r2SCAN+D3(BJ) predicts that tetragonal Li2NaBrI2 (I4/mmm, no. 139) (at a pressure of 4 GPa) has a static dielectric constant κ of 8.4.